Simulation summary

Calculations on Ca2InSbO6 in C2/m, #12 (-0.8% biaxial strain in the (100) plane) with DFT-PBEsol yield an energy relative to the unstrained cell of 1.496 meV/atom and a mean in-plane stress, positive in tension of -2.394 GPa.